According to r²SCAN, Dy₂Zn(SO₄)₂(TeO₃)₂ (P1̄, #2) (remark: without LO-TO splitting) has a highest optical phonon frequency at Γ of 1165 cm⁻¹.